Computed values

Ba₂Pt₃CuSn₄ (space group P4̄m2, no. 115)
functional: r2SCAN
width of the hyperbolic frequency range: 0.00 eV
mean imaginary part of the interband dielectric function from 800 to 2500 nm: 32

Sr3Ni3Si7 (space group Amm2)
functional: r2SCAN
width of the hyperbolic frequency range: 0.00 eV
mean imaginary part of the interband dielectric function from 800 to 2500 nm: 36

Ca₂RhZn (space group Amm2, no. 38)
functional: r2SCAN
width of the hyperbolic frequency range: 0.00 eV
mean imaginary part of the interband dielectric function from 800 to 2500 nm: 30

PdPt₂Te₄ (space group C2/m, no. 12)
functional: r2SCAN
width of the hyperbolic frequency range: 0.00 eV
mean imaginary part of the interband dielectric function from 800 to 2500 nm: 44

CaIrIn (space group P6̄2m, no. 189)
functional: r2SCAN
width of the hyperbolic frequency range: 0.00 eV
mean imaginary part of the interband dielectric function from 800 to 2500 nm: 37

BaCa₂MgNi (space group P4/mmm, no. 123)
functional: r2SCAN
width of the hyperbolic frequency range: 0.00 eV
mean imaginary part of the interband dielectric function from 800 to 2500 nm: 23

LaY₂P (space group R3̄m, no. 166)
functional: r²SCAN+rVV10
width of the hyperbolic frequency range: 0.00 eV
mean imaginary part of the interband dielectric function from 800 to 2500 nm: 30

ZnGa5Al4 (space group C2/m)
functional: r2SCAN
width of the hyperbolic frequency range: 0.00 eV
mean imaginary part of the interband dielectric function from 800 to 2500 nm: 76

Sc₄Rh₅Ga (space group P4/mmm, no. 123)
functional: r2SCAN
width of the hyperbolic frequency range: 0.00 eV
mean imaginary part of the interband dielectric function from 800 to 2500 nm: 49

RhZnGa (space group C2/m)
functional: r2SCAN
width of the hyperbolic frequency range: 0.00 eV
mean imaginary part of the interband dielectric function from 800 to 2500 nm: 34

Sr₂Zn₃Ga (space group Cm, no. 8)
functional: r2SCAN
width of the hyperbolic frequency range: 0.00 eV
mean imaginary part of the interband dielectric function from 800 to 2500 nm: 37

CaAg₂Au₄Al (space group R3̄m, no. 166)
functional: r2SCAN
width of the hyperbolic frequency range: 0.00 eV
mean imaginary part of the interband dielectric function from 800 to 2500 nm: 50

Ba₂Mg₅Zn₄ (space group C2/m, no. 12)
functional: r2SCAN
width of the hyperbolic frequency range: 0.00 eV
mean imaginary part of the interband dielectric function from 800 to 2500 nm: 46

LaVB₄ (space group P6/mmm, no. 191)
functional: r2SCAN
width of the hyperbolic frequency range: 0.00 eV
mean imaginary part of the interband dielectric function from 800 to 2500 nm: 37

Ca₂YAg₃ (space group P4/mmm, no. 123)
functional: r2SCAN
width of the hyperbolic frequency range: 0.00 eV
mean imaginary part of the interband dielectric function from 800 to 2500 nm: 25

Ca₂Pt₄ZnGe₃ (space group P4̄m2, no. 115)
functional: r2SCAN
width of the hyperbolic frequency range: 0.00 eV
mean imaginary part of the interband dielectric function from 800 to 2500 nm: 36

Cu₂Au₂Ga (space group C2/c, no. 15)
functional: r2SCAN
width of the hyperbolic frequency range: 0.00 eV
mean imaginary part of the interband dielectric function from 800 to 2500 nm: 44

AgAu₂AlTe₄ (space group I4̄2m, no. 121)
functional: r²SCAN+rVV10
width of the hyperbolic frequency range: 0.00 eV
mean imaginary part of the interband dielectric function from 800 to 2500 nm: 15

La₈P₃Te₄S (space group R3̄m, no. 166)
functional: r²SCAN+rVV10
width of the hyperbolic frequency range: 0.25 eV
mean imaginary part of the interband dielectric function from 800 to 2500 nm: 11

Mg₈Pd₂Au (space group Immm, no. 71)
functional: r2SCAN
width of the hyperbolic frequency range: 0.00 eV
mean imaginary part of the interband dielectric function from 800 to 2500 nm: 50

TaPd₄Zn₅ (space group P4/mmm, no. 123)
functional: r2SCAN
width of the hyperbolic frequency range: 0.00 eV
mean imaginary part of the interband dielectric function from 800 to 2500 nm: 44

Zn₂In₂Ga₁₅ (space group R3̄m, no. 166)
functional: r2SCAN
width of the hyperbolic frequency range: 0.00 eV
mean imaginary part of the interband dielectric function from 800 to 2500 nm: 106

TiNiZn (space group Cmcm, no. 63)
functional: r2SCAN
width of the hyperbolic frequency range: 0.00 eV
mean imaginary part of the interband dielectric function from 800 to 2500 nm: 44

Ba3Ni4Ge4 (space group Immm)
functional: r2SCAN
width of the hyperbolic frequency range: 0.00 eV
mean imaginary part of the interband dielectric function from 800 to 2500 nm: 32

CaAu6In2 (space group C2/m)
functional: r2SCAN
width of the hyperbolic frequency range: 0.00 eV
mean imaginary part of the interband dielectric function from 800 to 2500 nm: 53

Pt₂CuIn₄ (space group R3̄m, no. 166)
functional: r2SCAN
width of the hyperbolic frequency range: 0.00 eV
mean imaginary part of the interband dielectric function from 800 to 2500 nm: 36

SrMg₈Rh₄ (space group I4/mmm, no. 139)
functional: r2SCAN
width of the hyperbolic frequency range: 0.00 eV
mean imaginary part of the interband dielectric function from 800 to 2500 nm: 29

Ca₂Rh₃PtSi₄ (space group P4̄m2, no. 115)
functional: r2SCAN
width of the hyperbolic frequency range: 0.00 eV
mean imaginary part of the interband dielectric function from 800 to 2500 nm: 47

Mg₃In₄Bi (space group C2/m, no. 12)
functional: r2SCAN
width of the hyperbolic frequency range: 0.00 eV
mean imaginary part of the interband dielectric function from 800 to 2500 nm: 69

Ag₅Se₂F₂ (space group C2/m, no. 12)
functional: r2SCAN
width of the hyperbolic frequency range: 0.38 eV
mean imaginary part of the interband dielectric function from 800 to 2500 nm: 7.9

NbNi₈RhAl₂ (space group P4/mmm, no. 123)
functional: r2SCAN
width of the hyperbolic frequency range: 0.00 eV
mean imaginary part of the interband dielectric function from 800 to 2500 nm: 53

Ca₂Cu₄Ga₃Ge (space group P4̄m2, no. 115)
functional: r2SCAN
width of the hyperbolic frequency range: 0.00 eV
mean imaginary part of the interband dielectric function from 800 to 2500 nm: 47